Relaxed structures from a DFT study of Sr on Ga's site in GaAlAs2 (P-4m2)

They can include metastable forms and reference structures, such as a clean host or a free molecule. Learned potentials proposed many of the starting structures, and made any amorphous part.

A periodic cell (Al24As48Ga23Sr, charge -1), relaxed in r2SCAN:
96
Lattice="8.0284 0 -11.3381 4.0142 12.0426 -5.6691 8.0284 4.0142 11.3381" pbc="T T T"
Al 10.026 6.008 -14.161
Al 10.03 9.967 -14.128
As 10.04 12.041 -12.79
As 14.029 12.031 -12.797
As 10.004 7.984 -12.717
Ga 12.037 12.048 -11.356
Ga 8.03 4.111 -11.309
Ga 12.045 8.022 -11.337
As 8.056 10.038 -9.959
As 16.031 14.02 -9.967
As 12.043 6.021 -9.903
As 8.018 6.097 -9.9
As 12.059 10.043 -9.925
As 8.038 2.4 -9.631
Al 6.02 6.038 -8.494
Al 10.031 6.039 -8.497
Al 6.074 10.033 -8.544
Al 14.063 10.043 -8.508
Al 10.043 10.063 -8.525
Al 6.002 2.08 -8.44
Al 10.069 2.079 -8.435
As 6.296 12.043 -7.274
As 6.015 8.045 -7.088
As 14.043 8.039 -7.093
As 10.018 8.066 -7.11
As 10.115 12.053 -7.082
As 14.085 12.053 -7.089
As 5.992 4.071 -7.041
As 10.089 4.071 -7.03
Ga 4.033 0.005 -5.679
Ga 8.037 4.033 -5.668
Ga 8.02 8.04 -5.673
Ga 12.017 8.068 -5.699
Ga 8.104 12.046 -5.692
Ga 16.089 12.047 -5.671
Ga 12.094 12.059 -5.665
Ga 12.07 4.053 -5.622
Ga 4.022 7.959 -5.642
As 4.047 2.032 -4.297
As 8.03 2.016 -4.258
As 12.021 6.098 -4.268
As 3.997 5.978 -4.226
As 8.019 6.039 -4.237
As 8.032 10.044 -4.247
As 16.053 10.04 -4.246
As 12.052 10.053 -4.247
As 12.049 14.062 -4.235
As 16.069 14.059 -4.25
As 4.024 9.738 -4.035
Al 2.069 2.011 -2.877
Al 14.005 6.052 -2.871
Al 6.025 2.005 -2.843
Al 10.038 2.01 -2.847
Al 6.011 6.014 -2.825
Al 10.029 6.032 -2.83
Al 6.042 9.962 -2.791
Al 10.039 10.032 -2.84
Al 14.05 10.03 -2.826
Al 14.062 14.051 -2.835
As 13.731 4.01 -1.664
As 1.993 4.001 -1.416
As 5.988 4.006 -1.418
As 9.956 4.015 -1.423
As 6.065 7.986 -1.363
As 10.042 8.032 -1.409
As 14.062 8.03 -1.404
As 10.03 12.041 -1.431
As 14.037 12.045 -1.424
Ga 3.99 4.011 0.008
Ga 7.981 4.015 0.003
Ga 11.966 4.011 -0.035
Ga 8.053 8.005 0.04
Ga 12.051 8.028 0.009
Ga 7.999 12.028 -0.042
Ga 12.032 12.047 0
Ga 16.045 12.06 0.003
Sr 16.013 4.09 0.053
As 4.014 2.008 1.43
As 12.054 6.014 1.422
As 8.037 10.042 1.419
As 12.043 10.042 1.428
As 12.048 14.052 1.431
As 8.037 6.006 1.452
Al 6.02 2.012 2.838
Al 6.02 6.019 2.85
Al 10.053 6.014 2.844
Al 10.035 10.045 2.84
Al 9.986 14.02 2.779
As 10.025 8.032 4.245
As 6.031 4.017 4.265
As 10.049 4.013 4.255
As 10.062 12.049 4.252
Ga 8.041 4.016 5.68
Ga 8.022 8.023 5.672
Ga 12.031 8.043 5.675
As 8.034 6.024 7.107

A periodic cell (Al24As48Ga23Sr, charge -1), relaxed in r2SCAN:
96
Lattice="8.0284 0 -11.3381 4.0142 12.0426 -5.6691 8.0284 4.0142 11.3381" pbc="T T T"
Al 10.061 9.978 -14.133
As 10.067 12.04 -12.786
As 14.052 12.02 -12.812
As 10.045 7.983 -12.737
Ga 8.063 8.023 -11.351
Ga 8.071 12.045 -11.357
Ga 12.069 12.035 -11.363
Ga 8.047 4.069 -11.299
Ga 12.078 8.015 -11.343
As 8.092 10.025 -9.98
As 16.039 14.002 -9.988
As 12.069 6.017 -9.913
As 8.047 6.075 -9.907
As 12.084 10.036 -9.929
As 8.063 2.238 -9.749
Al 6.124 10.036 -8.555
Al 10.072 2.048 -8.475
Al 6.051 2.054 -8.475
Al 6.049 6.04 -8.501
Al 10.059 6.026 -8.508
Al 14.089 10.037 -8.513
Al 10.068 10.052 -8.533
Al 14.072 14.051 -8.517
As 6.399 12.05 -7.307
As 10.099 4.043 -7.059
As 6.032 4.054 -7.081
As 6.036 8.05 -7.095
As 14.074 8.038 -7.093
As 10.036 8.054 -7.127
As 10.16 12.046 -7.094
As 14.119 12.047 -7.098
Ga 4.05 4.021 -5.691
Ga 8.061 4.021 -5.682
Ga 8.045 8.039 -5.684
Ga 12.033 8.071 -5.72
Ga 8.162 12.044 -5.688
Ga 12.134 12.053 -5.667
Ga 16.106 12.053 -5.666
Ga 12.075 4.044 -5.636
Ga 4.041 7.961 -5.642
As 4.08 2.032 -4.311
As 8.058 2.006 -4.268
As 8.047 6.032 -4.255
As 12.024 6.104 -4.295
As 12.075 10.047 -4.252
As 4.03 5.966 -4.242
As 8.063 10.039 -4.249
As 16.08 10.043 -4.242
As 12.067 14.056 -4.237
As 16.09 14.061 -4.241
As 4.047 9.765 -4.058
Al 2.108 2.019 -2.887
Al 6.054 2.002 -2.851
Al 14.001 6.069 -2.89
Al 2.034 6.002 -2.831
Al 6.041 6.008 -2.838
Al 10.047 6.029 -2.835
Al 6.063 9.963 -2.809
Al 10.067 10.029 -2.837
Al 14.071 10.032 -2.826
Al 10.059 14.052 -2.824
Al 14.078 14.052 -2.832
As 13.618 4.024 -1.73
As 2.008 3.999 -1.42
As 5.998 4.003 -1.428
As 9.953 4.015 -1.421
As 6.093 7.985 -1.378
As 10.064 8.027 -1.408
As 14.078 8.031 -1.406
As 10.058 12.037 -1.422
As 14.068 12.045 -1.419
Ga 8.012 12.013 -0.055
Ga 4.005 4.004 -0.001
Ga 7.982 4.007 0
Ga 11.945 4.02 -0.011
Ga 8.073 7.992 0.038
Ga 12.07 8.029 0.012
Ga 12.063 12.056 0.013
As 4.045 2.004 1.426
As 12.069 6.023 1.432
As 8.062 10.036 1.414
As 12.066 10.046 1.43
As 12.07 14.065 1.449
As 8.054 5.997 1.451
Al 6.042 6.019 2.849
Al 10.065 6.016 2.847
Al 10.057 10.043 2.84
Al 9.983 14.021 2.766
As 10.05 8.032 4.249
As 10.075 12.053 4.248
As 6.049 4.018 4.268
As 10.064 4.013 4.256
Ga 8.058 4.021 5.684
Ga 8.049 8.025 5.685
As 8.054 6.022 7.119
Sr 7.976 3.981 11.187

A periodic cell (Al12As24Ga11Sr, charge -1), relaxed in r2SCAN:
48
Lattice="-4.0142 -8.0284 -5.6691 4.0142 -8.0284 5.6691 -8.0284 4.0142 5.6691" pbc="T T T"
Al -1.992 -10.09 -2.794
Al -6.075 -5.96 -2.793
Al -1.962 -5.903 -2.769
As -6.022 -8.024 -1.462
As -1.975 -7.995 -1.5
As -1.992 -12.106 -1.433
As -5.989 -3.969 -1.379
As -1.936 -3.927 -1.378
Ga -3.974 -7.996 -0.092
Ga -0.016 -11.992 -0.02
Ga -7.971 -3.988 -0.003
Ga -3.965 -4.002 -0.014
As -3.968 -9.996 1.293
As -0.023 -9.981 1.324
As -8.046 -6.025 1.399
As -4.014 -6.026 1.383
As -0.029 -6.003 1.351
As -8.054 -1.98 1.408
As -4.008 -1.997 1.396
As 0.006 -2.189 1.607
As 0.003 -13.594 1.753
Al -5.949 -10.022 2.705
Al -2.009 -10.047 2.781
Al -6.027 -6.037 2.797
Al -2.013 -6.031 2.8
Al 1.952 -6.044 2.76
Al -6.019 -1.999 2.799
Al -2.028 -2.053 2.858
As -5.607 -12.061 3.889
As 1.85 -8.064 4.038
As -6.042 -8.062 4.198
As -2.042 -8.048 4.192
As -6.027 -4.018 4.198
As -6.015 0.007 4.217
As -2.047 -4.054 4.252
Ga 0 -8.07 5.557
Ga -4.029 -8.034 5.613
Ga -8.032 -3.968 5.627
Ga -0.003 -4.04 5.632
Ga -4.008 -0.005 5.638
Sr -7.834 -11.838 5.691
Ga -4.04 -4.043 5.659
Ga -7.993 0.041 5.694
As 0.047 -6.092 6.989
As -4.023 -6.055 7.055
As -4.021 -2.017 7.059
Al -1.944 -6.075 8.389
Al -6.068 -6.042 8.412

A periodic cell (Al24As48Ga23Sr, charge -1), relaxed in r2SCAN:
96
Lattice="8.0284 0 -11.3381 4.0142 12.0426 -5.6691 8.0284 4.0142 11.3381" pbc="T T T"
Al 10.051 9.983 -14.13
As 10.05 12.048 -12.782
As 14.036 12.031 -12.799
As 10.025 7.997 -12.723
Ga 12.047 12.054 -11.355
Ga 8.043 4.111 -11.294
Ga 12.059 8.029 -11.336
Ga 8.043 8.054 -11.335
As 8.074 10.047 -9.961
As 16.036 14.013 -9.972
As 12.055 6.028 -9.906
As 8.036 6.105 -9.897
As 12.068 10.05 -9.923
As 8.055 2.357 -9.66
Al 6.035 6.046 -8.495
Al 10.049 6.036 -8.494
Al 6.099 10.042 -8.543
Al 14.074 10.045 -8.508
Al 10.056 10.06 -8.523
Al 6.022 2.078 -8.446
Al 10.08 2.07 -8.442
As 6.346 12.052 -7.278
As 6.005 4.071 -7.054
As 14.057 8.045 -7.088
As 6.025 8.053 -7.089
As 10.027 8.063 -7.115
As 10.141 12.056 -7.09
As 14.101 12.055 -7.091
As 10.099 4.062 -7.032
Ga 4.045 0.015 -5.676
Ga 4.024 4.035 -5.662
Ga 8.047 4.035 -5.673
Ga 8.031 8.043 -5.676
Ga 12.024 8.075 -5.704
Ga 8.141 12.049 -5.685
Ga 12.115 12.063 -5.661
Ga 16.094 12.054 -5.661
Ga 12.075 4.056 -5.615
Ga 4.032 7.963 -5.642
As 4.065 2.038 -4.295
As 8.044 2.02 -4.258
As 12.025 6.11 -4.272
As 4.008 5.982 -4.222
As 8.032 6.041 -4.242
As 8.045 10.046 -4.246
As 16.07 10.044 -4.237
As 12.065 10.055 -4.244
As 12.058 14.067 -4.232
As 16.08 14.064 -4.238
As 4.033 9.767 -4.061
Al 2.092 2.019 -2.876
Al 14.006 6.066 -2.874
Al 6.042 2.014 -2.842
Al 10.049 2.015 -2.844
Al 2.013 6.013 -2.814
Al 6.025 6.022 -2.828
Al 10.037 6.039 -2.829
Al 6.046 9.972 -2.803
Al 10.052 10.037 -2.837
Al 14.063 10.037 -2.82
Al 14.069 14.058 -2.829
As 13.677 4.019 -1.69
As 2.001 4.004 -1.412
As 5.994 4.016 -1.423
As 9.952 4.023 -1.42
As 6.075 7.999 -1.368
As 10.051 8.037 -1.404
As 14.072 8.036 -1.396
As 10.043 12.045 -1.422
As 14.057 12.052 -1.416
Ga 4 4.016 0.006
Ga 7.979 4.02 0.004
Ga 11.953 4.017 -0.02
Sr 16.007 4.087 -0.032
Ga 8.058 8.008 0.043
Ga 12.058 8.032 0.015
Ga 8.001 12.027 -0.047
Ga 12.049 12.058 0.009
As 4.03 2.014 1.43
As 12.062 6.022 1.431
As 8.047 10.048 1.42
As 12.053 10.049 1.432
As 12.063 14.066 1.443
As 8.047 6.01 1.455
Al 6.033 2.019 2.846
Al 10.043 10.045 2.843
Al 9.989 14.024 2.776
Al 6.03 6.026 2.851
Al 10.058 6.019 2.851
As 6.039 4.027 4.272
As 10.057 4.018 4.263
As 10.041 8.036 4.253
As 10.063 12.053 4.253
Ga 8.049 4.026 5.685
Ga 8.037 8.029 5.681
As 8.048 6.029 7.12

A periodic cell (Al12As24Ga11Sr, atomic moments summing to 0.6 μB), relaxed in r2SCAN with forces of up to 0.16 eV/Å left:
48
Lattice="-4.0142 -8.0284 -5.6691 4.0142 -8.0284 5.6691 -8.0284 4.0142 5.6691" pbc="T T T"
Al -2.046 -10.066 -2.8
Al -6.182 -5.987 -2.736
Al -1.951 -5.893 -2.69
As -1.994 -7.992 -1.463
As -2.026 -12.071 -1.409
As -6.043 -8.03 -1.418
As -5.994 -3.959 -1.363
As -1.954 -3.895 -1.328
Ga -3.994 -7.967 -0.054
Ga -0.045 -11.895 -0.002
Ga -7.979 -4.028 0.031
Ga -3.985 -3.984 0.042
Ga 0.03 -3.917 0.083
As -3.972 -9.981 1.315
As -0.013 -9.914 1.409
As -8.073 -6.046 1.428
As -4.037 -6.014 1.426
As -0.027 -5.964 1.411
As -8.091 -1.996 1.419
As -4.036 -1.978 1.432
As -0.009 -1.984 1.505
As -0.065 -13.389 1.931
Al -5.963 -10.032 2.7
Al -2.031 -10.018 2.816
Al 1.987 -9.995 2.821
Al -6.059 -6.053 2.828
Al 1.958 -6.054 2.823
Al -2.027 -6.02 2.831
Al -6.05 -2.024 2.83
Al -2.016 -2.02 2.843
As -5.548 -12.114 3.843
As -6.062 -8.093 4.237
As -2.034 -8.031 4.228
As 1.993 -8.03 4.194
As -6.043 -4.036 4.227
As -2.045 -4.024 4.25
As -6.051 -0.027 4.253
Ga 0.025 -8.072 5.573
Ga -4.036 -8.041 5.636
Sr -7.585 -11.477 5.733
Ga -4.037 -4.035 5.664
Ga -0.031 -4.025 5.659
Ga -8.038 -3.92 5.654
Ga -4.036 -0.02 5.664
As -0.003 -6.085 7.005
As -4.05 -6.055 7.061
As -4.039 -2.03 7.083
Al -2.003 -6.147 8.399

A periodic cell (Al12As24Ga11Sr, atomic moments summing to 0.6 μB), relaxed in r2SCAN with forces of up to 0.16 eV/Å left:
48
Lattice="-4.0142 -8.0284 -5.6691 4.0142 -8.0284 5.6691 -8.0284 4.0142 5.6691" pbc="T T T"
Al -6.154 -6.006 -2.761
As -6.007 -8.059 -1.456
As -1.972 -8.023 -1.492
As -1.992 -12.106 -1.44
As -5.981 -3.972 -1.394
As -1.924 -3.916 -1.352
Ga -3.971 -8.01 -0.076
Ga -7.996 -4.05 -0.024
Ga -3.964 -4.011 0.013
As -3.954 -10.019 1.303
As 0.011 -9.936 1.37
As -8.035 -6.067 1.386
As -4.008 -6.047 1.389
As 0.003 -5.988 1.371
As -8.055 -2.023 1.384
As -4.007 -2.004 1.401
As 0.025 -2.049 1.497
As -0.023 -13.322 1.959
Al -5.943 -10.087 2.695
Al -2.003 -10.035 2.784
Al -10.028 -6.085 2.838
Al -6.028 -6.078 2.791
Al -1.996 -6.046 2.794
Al -1.991 -2.06 2.818
Al -6.019 -2.049 2.796
Al -9.926 -1.903 2.957
As -5.678 -12.138 3.913
As 1.985 -8.061 4.142
As -6.025 -8.115 4.196
As -2.018 -8.05 4.2
As -6.012 -4.062 4.191
As -2.014 -4.06 4.223
As -6.008 -0.049 4.211
Ga 0.036 -8.094 5.545
Ga -4.016 -8.061 5.613
Ga -8.032 -7.899 5.619
Ga -4.01 -4.065 5.632
Ga 0.003 -4.046 5.626
Ga -8.006 -3.942 5.616
Ga -4.002 -0.048 5.634
Ga -7.956 0.067 5.706
Sr -7.705 -11.494 5.805
As -4.011 -6.079 7.036
As 0.033 -6.1 6.975
As -4.004 -2.059 7.047
Al -1.958 -6.148 8.379
Al -6.011 -6.014 8.449
Al -6.038 -2.068 8.447

A periodic cell (Al12As24Ga11Sr, charge -1), relaxed in r2SCAN:
48
Lattice="-4.0142 -8.0284 -5.6691 4.0142 -8.0284 5.6691 -8.0284 4.0142 5.6691" pbc="T T T"
Al -1.982 -10.098 -2.78
Al -6.085 -5.955 -2.761
Al -1.942 -5.915 -2.733
As -1.982 -8.011 -1.475
As -1.998 -12.12 -1.424
As -6.017 -8.034 -1.449
As -1.936 -3.928 -1.353
As -6.043 -3.97 -1.349
Ga -3.981 -8.012 -0.057
Ga -8.034 -3.995 0.017
Ga -3.988 -3.996 -0.007
Sr 0.015 -15.737 0.182
As -3.977 -10.016 1.34
As -0.027 -9.971 1.317
As -8.044 -6.036 1.415
As -4.021 -6.023 1.396
As -0.034 -5.986 1.358
As -8.053 -1.986 1.429
As -4.003 -1.991 1.41
As 0.024 -2.172 1.615
As 0.012 -13.425 1.877
Al -5.965 -10.06 2.752
Al -1.999 -10.056 2.8
Al 1.946 -10.067 2.757
Al 1.946 -6.051 2.764
Al -6.031 -6.038 2.812
Al -2.015 -6.034 2.812
Al -6.015 -2 2.815
Al -2.012 -2.065 2.869
As -5.801 -12.067 4.041
As 1.822 -8.068 4.04
As -6.039 -8.067 4.202
As -2.066 -8.051 4.209
As -6.023 -4.018 4.211
As -6.017 0.005 4.229
As -2.048 -4.061 4.27
Ga -0.027 -8.06 5.57
Ga -8.042 -7.966 5.635
Ga -4.048 -8.036 5.642
Ga -8.029 -3.953 5.64
Ga 0 -4.037 5.648
Ga -4.045 -4.046 5.681
Ga -4.014 -0.012 5.652
Ga -7.992 0.06 5.707
As 0.034 -6.077 7.022
As -4.029 -6.057 7.083
As -4.021 -2.019 7.077
Al -1.958 -6.052 8.436

A periodic cell (Al12As24Ga11Sr, net moment 1 μB), relaxed in HSE06 with forces of up to 0.16 eV/Å left:
48
Lattice="-4.0142 -8.0284 -5.6691 4.0142 -8.0284 5.6691 -8.0284 4.0142 5.6691" pbc="T T T"
Sr -3.994 -7.984 -5.088
Al -6.117 -5.927 -2.782
As -6.001 -8.024 -1.49
As -2.008 -8.023 -1.513
As -1.999 -12.13 -1.408
As -6.034 -3.946 -1.371
As -1.974 -3.926 -1.376
Ga -3.993 -8.023 -0.062
Ga -8.071 -3.989 -0.044
Ga -3.999 -4.002 0.003
As -3.998 -10.014 1.352
As -0.01 -10.006 1.353
As -0.009 -6.068 1.362
As -8.03 -6.029 1.366
As -4.01 -6.03 1.376
As -8.043 -1.985 1.392
As -4.017 -1.981 1.382
As 0.01 -13.433 1.808
As 0.006 -2.554 1.766
Al -5.992 -10.07 2.773
Al -2.011 -10.032 2.789
Al 1.975 -10.005 2.799
Al -6.02 -6.026 2.781
Al -2.01 -6.036 2.799
Al -6.021 -2.009 2.79
Al -9.955 -6.12 2.886
Al -2.087 -2.093 2.887
Al -9.948 -1.894 2.91
As -5.984 -12.037 4.152
As -6.011 -8.044 4.171
As -2.046 -8.038 4.212
As 1.996 -8.043 4.177
As -6.015 -4.022 4.194
As -5.994 0.006 4.183
As -2.064 -4.081 4.285
Ga 0.011 -8.038 5.546
Ga -8.005 -7.971 5.572
Ga -4.039 -8.014 5.634
Ga -8.022 -4.017 5.601
Ga -7.981 -0.063 5.603
Ga -4.009 -0.024 5.63
Ga -4.057 -4.055 5.693
Ga -0.011 -4.025 5.656
As 0.004 -6.062 7.023
As -4.032 -6.054 7.098
As -4.018 -2.018 7.062
Al -1.98 -5.993 8.46
Al -6.041 -2.064 8.459

A periodic cell (Al12As24Ga11Sr, charge -1), relaxed in HSE06:
48
Lattice="-4.0142 -8.0284 -5.6691 4.0142 -8.0284 5.6691 -8.0284 4.0142 5.6691" pbc="T T T"
Al -6.015 -5.946 -2.823
As -6.018 -8 -1.46
As -1.986 -8.007 -1.488
As -1.955 -12.104 -1.384
As -5.989 -3.959 -1.403
As -1.98 -3.938 -1.392
Ga -3.984 -8.001 -0.065
Ga 0.01 -12.113 0.021
Ga -8.001 -3.969 -0.039
Ga -3.987 -3.99 0.007
Sr 0.017 -0.369 0.209
As -0.034 -10.082 1.344
As -3.992 -9.994 1.338
As -0.027 -6.098 1.329
As -8.035 -6 1.386
As -4.015 -6.015 1.393
As -8.034 -1.979 1.413
As -4.012 -1.969 1.399
As 0.041 -13.906 1.587
As -0.004 -2.682 1.929
Al -5.978 -9.998 2.76
Al -2.014 -10.02 2.797
Al 1.93 -10.028 2.776
Al -6.025 -6.012 2.809
Al -2.005 -6.002 2.804
Al 1.95 -6 2.768
Al -6.019 -1.979 2.814
Al -9.961 -6.088 2.913
Al -2.086 -2.06 2.92
Al -10 -1.917 2.88
As -5.822 -12.004 4.05
As 1.842 -8.016 4.052
As -6.042 -8.022 4.217
As -2.062 -8.014 4.207
As -6.024 -4.005 4.215
As -6.006 0.043 4.213
As -2.094 -4.057 4.312
Ga -4.045 -8.013 5.643
Ga -0.024 -8.022 5.565
Ga -8.033 -4.076 5.633
Ga -0.001 -4.013 5.635
Ga -8.012 -0.072 5.647
Ga -4.068 -4.05 5.722
Ga -4.007 0.004 5.651
As 0.046 -6.048 7.018
As -4.037 -6.051 7.12
As -4.027 -1.995 7.079
Al -1.938 -5.993 8.428

A periodic cell (Al12As24Ga11Sr, net moment 1 μB), relaxed in HSE06:
48
Lattice="-4.0142 -8.0284 -5.6691 4.0142 -8.0284 5.6691 -8.0284 4.0142 5.6691" pbc="T T T"
Sr -3.981 -7.901 -5.252
Al -6.119 -5.952 -2.768
As -6.006 -8.032 -1.465
As -2.003 -8.03 -1.499
As -2.013 -12.125 -1.419
As -6.011 -3.951 -1.375
As -1.972 -3.93 -1.377
Ga -3.988 -8.011 -0.055
Ga -8.038 -3.999 -0.03
Ga -3.987 -4.002 0.013
As -3.994 -10.009 1.345
As -0.019 -10.014 1.355
As -0.025 -6.057 1.361
As -8.035 -6.027 1.384
As -4.013 -6.025 1.39
As -8.037 -1.989 1.398
As -4.011 -1.987 1.399
As -0.001 -2.431 1.695
As 0.009 -13.435 1.827
Al -5.983 -10.054 2.761
Al -2.017 -10.031 2.795
Al -6.025 -6.026 2.795
Al -2.016 -6.03 2.811
Al -6.018 -2.008 2.803
Al -9.986 -6.108 2.874
Al -2.063 -2.083 2.885
Al -9.939 -1.913 2.919
As -5.887 -12.045 4.093
As 1.921 -8.049 4.121
As -6.018 -8.047 4.186
As -2.054 -8.039 4.214
As -6.022 -4.022 4.205
As -5.997 0.001 4.203
As -2.063 -4.071 4.289
Ga -0.008 -8.054 5.561
Ga -8.028 -7.969 5.573
Ga -4.041 -8.02 5.639
Ga -8.028 -4.012 5.613
Ga -7.987 -0.049 5.625
Ga -4.008 -0.018 5.645
Ga -4.056 -4.051 5.693
Ga -0.015 -4.026 5.656
As 0.014 -6.071 7.019
As -4.026 -6.055 7.093
As -4.019 -2.019 7.068
Al -1.969 -6.022 8.449
Al -6.059 -2.05 8.442
Al -6.055 -6.012 8.45

A periodic cell (Al12As24Ga11Sr, charge +1), relaxed in HSE06:
48
Lattice="-4.0142 -8.0284 -5.6691 4.0142 -8.0284 5.6691 -8.0284 4.0142 5.6691" pbc="T T T"
Al -5.94 -5.961 -2.802
As -5.951 -8.016 -1.458
As -1.975 -7.968 -1.411
As -6.033 -3.989 -1.375
As -1.976 -3.911 -1.367
As -1.972 -11.982 -1.318
Ga -4.03 -12.042 0.027
Ga -7.921 -7.997 -0.002
Ga -3.973 -8.024 0.002
Ga -8.063 -3.994 0.003
Ga -4.017 -3.99 0.019
As -0.067 -10.151 1.326
As -3.983 -10.022 1.404
As -7.972 -6.005 1.419
As -3.979 -6.01 1.41
As -3.943 -1.955 1.375
As 0.083 -14.039 1.547
As -8.017 -2.013 1.462
As 0.081 -2.385 1.714
As 0.093 -6.451 1.788
Al -2.012 -10.061 2.837
Al -5.98 -6.027 2.844
Al -5.975 -2.001 2.801
Al -5.93 -10.075 2.869
Al -2.08 -6.056 2.941
Al -9.904 -6.005 2.91
Al -2.009 -2.071 2.913
Al -9.982 -1.933 2.889
As 1.215 -7.832 3.535
As -6.05 -8.044 4.238
As -5.986 -4.001 4.23
As -5.906 -0.008 4.222
As -6.025 -12.042 4.261
As -2.21 -8.076 4.276
As -2.05 -4.05 4.318
Sr 3.332 -8.238 5.525
Ga -7.914 0.204 5.541
Ga -0.223 -7.964 5.632
Ga -7.998 -4.131 5.627
Ga -8 -8.167 5.707
Ga -4.136 -8.048 5.74
Ga -4.042 -4.041 5.719
As -3.989 -6.029 7.14
As 0.065 -6.03 7.089
As -3.88 -1.985 7.053
Al -6.102 -6.054 8.322
Al -1.933 -5.962 8.523
Al -5.799 -1.718 8.453

A periodic cell (Al12As24Ga11Sr, net moment 1 μB), relaxed in DD-RSH-CAM:
48
Lattice="-4.0142 -8.0284 -5.6691 4.0142 -8.0284 5.6691 -8.0284 4.0142 5.6691" pbc="T T T"
Sr -3.99 -7.986 -5.06
Al -6.116 -5.931 -2.78
As -6 -8.026 -1.494
As -2.01 -8.025 -1.52
As -1.996 -12.128 -1.414
As -6.039 -3.946 -1.378
As -1.975 -3.928 -1.38
Ga -3.993 -8.023 -0.061
Ga -8.078 -3.989 -0.043
Ga -4.001 -4.005 0.002
As -4.001 -10.018 1.357
As -0.011 -10.001 1.36
As -0.007 -6.071 1.37
As -8.031 -6.026 1.373
As -4.01 -6.031 1.382
As -8.044 -1.989 1.4
As -4.014 -1.983 1.385
As 0.008 -13.429 1.815
As 0.002 -2.558 1.771
Al -5.993 -10.068 2.775
Al -2.013 -10.032 2.787
Al 1.976 -10.008 2.797
Al -6.021 -6.025 2.78
Al -2.01 -6.031 2.797
Al -6.019 -2.006 2.786
Al -9.956 -6.117 2.882
Al -2.089 -2.093 2.889
Al -9.949 -1.898 2.909
As -5.994 -12.042 4.146
As -6.004 -8.041 4.167
As -2.039 -8.035 4.2
As 1.999 -8.043 4.171
As -6.018 -4.019 4.184
As -5.99 0.004 4.178
As -2.066 -4.081 4.284
Ga -8.001 -7.967 5.57
Ga -4.03 -8.021 5.634
Ga 0.011 -8.036 5.55
Ga -8.025 -4.015 5.598
Ga -7.979 -0.066 5.6
Ga -4.006 -0.02 5.631
Ga -4.062 -4.053 5.693
Ga -0.009 -4.023 5.652
As 0.005 -6.056 7.031
As -4.033 -6.056 7.096
As -4.015 -2.014 7.066
Al -1.983 -5.999 8.456
Al -6.038 -2.059 8.458

A periodic cell (Al12As24Ga11Sr, charge -1), relaxed in DD-RSH-CAM with forces of up to 0.12 eV/Å left:
48
Lattice="-4.0142 -8.0284 -5.6691 4.0142 -8.0284 5.6691 -8.0284 4.0142 5.6691" pbc="T T T"
Al -6.017 -5.947 -2.826
As -6.015 -7.996 -1.464
As -1.986 -8.004 -1.494
As -1.954 -12.102 -1.391
As -5.996 -3.96 -1.408
As -1.98 -3.936 -1.398
Ga -3.983 -8.003 -0.064
Ga 0.011 -12.124 0.02
Ga -8.009 -3.97 -0.038
Ga -3.989 -3.989 0.005
Sr 0.018 -0.379 0.219
As -0.033 -10.086 1.345
As -3.993 -9.997 1.347
As -0.026 -6.096 1.335
As -8.034 -6.002 1.392
As -4.014 -6.013 1.395
As -8.035 -1.976 1.414
As -4.013 -1.97 1.404
As 0.041 -13.926 1.586
As -0.005 -2.686 1.937
Al -5.983 -9.999 2.761
Al -2.011 -10.02 2.797
Al 1.929 -10.026 2.779
Al -6.023 -6.01 2.809
Al -2.005 -6.001 2.804
Al 1.954 -6 2.769
Al -6.021 -1.978 2.813
Al -9.961 -6.083 2.912
Al -2.087 -2.053 2.919
Al -9.999 -1.917 2.877
As -5.842 -12.002 4.056
As 1.864 -8.014 4.058
As -6.044 -8.022 4.21
As -2.056 -8.013 4.204
As -6.021 -4.003 4.21
As -6.006 0.046 4.204
As -2.097 -4.054 4.304
Ga -4.045 -8.01 5.64
Ga -0.015 -8.024 5.565
Ga -8.032 -4.075 5.632
Ga -0.003 -4.01 5.63
Ga -8.01 -0.069 5.643
Ga -4.007 0.006 5.649
Ga -4.068 -4.054 5.726
As 0.046 -6.045 7.018
As -4.037 -6.055 7.131
As -4.027 -1.993 7.08
Al -1.937 -5.989 8.429

A periodic cell (Al12As24Ga11Sr, net moment 1 μB), relaxed in DD-RSH-CAM with forces of up to 0.14 eV/Å left:
48
Lattice="-4.0142 -8.0284 -5.6691 4.0142 -8.0284 5.6691 -8.0284 4.0142 5.6691" pbc="T T T"
Sr -3.98 -7.9 -5.237
Al -6.121 -5.955 -2.772
As -6.003 -8.03 -1.47
As -2.004 -8.028 -1.505
As -2.015 -12.126 -1.426
As -6.017 -3.954 -1.381
As -1.972 -3.93 -1.384
Ga -3.986 -8.013 -0.053
Ga -8.046 -4 -0.029
Ga -3.989 -4.001 0.008
As -3.994 -10.01 1.354
As -0.018 -10.016 1.356
As -0.025 -6.054 1.369
As -8.035 -6.029 1.39
As -4.013 -6.023 1.392
As -8.037 -1.987 1.399
As -4.012 -1.988 1.404
As -0.003 -2.43 1.699
As 0.008 -13.441 1.83
Al -5.987 -10.057 2.763
Al -2.014 -10.032 2.795
Al -6.024 -6.026 2.795
Al -2.017 -6.031 2.811
Al -6.019 -2.009 2.802
Al -9.985 -6.106 2.874
Al -2.065 -2.079 2.885
Al -9.939 -1.914 2.915
As -5.908 -12.044 4.1
As 1.944 -8.049 4.128
As -6.018 -8.048 4.177
As -2.049 -8.039 4.211
As -6.02 -4.021 4.2
As -5.995 0.003 4.194
As -2.066 -4.07 4.282
Ga 0.002 -8.056 5.56
Ga -8.027 -7.976 5.569
Ga -4.041 -8.018 5.636
Ga -8.029 -4.01 5.612
Ga -7.986 -0.046 5.619
Ga -4.006 -0.017 5.643
Ga -4.058 -4.053 5.696
Ga -0.017 -4.023 5.655
As 0.012 -6.07 7.019
As -4.026 -6.058 7.101
As -4.02 -2.017 7.071
Al -6.056 -2.053 8.444
Al -6.056 -6.01 8.452
Al -1.97 -6.018 8.45
